Computed values

Sr2TiO3F2 [P4/nmm], V substituting for Ti, 25% V by HSE -> cell parameter a 3.773 angstrom, c lattice constant 15.67 angstrom, mean dopant-site bond length (CN = 5) 1.886 angstrom, change in average atomic volume -0.733 %
BaPt₃Ni₂ [P6/mmm] by GGA-PBEsol -> electronic density of states near the Fermi level (within about 0.4 eV) 1.040 states/eV per atom
η-AuSn₄ [Ccce], (100)-oriented surface, 9.8 Å film by PET-MAD-S 1.6 (machine-learned potential) -> surface energy γ 0.50 J m⁻²
GaAlAs2 [P3m1], neutral As vacancy (site 5 of 6), 48-atom cell, from the pure elements by LDA (remark: doubtful: it includes the strain energy of another functional's geometry) -> ΔEf 4.02 eV
chromium thiochloride (CrSCl) [Pmmn], 2D sheet, 2 layers by LDA+U -> conduction band minimum below the vacuum level 6.10 eV
AgAs₂ [P2₁/c], (001)-oriented surface, 11.6 Å film by r²SCAN -> avg. NN distance rNN 2.434 angstrom, distance between the top and bottom atomic planes of the slab 11.01 angstrom, shortest interatomic distance d_min 2.272 angstrom
SnMoS2Se2 [P1], P substituting for S (site 1 of 4), 1 in 12 by LDA -> electronic density of states near the Fermi level (within about 0.4 eV) 0.316 states/eV per atom
CsCrSe₂ [R3̄m] by r²SCAN -> maximum site-projected spin moment 3.163 μB